- CsRbTlAlS4 [C2/c]: HSE06 hybrid DFT theoretical direct band gap 2.55 eV, theoretical fundamental gap including spin–orbit effects 2.56 eV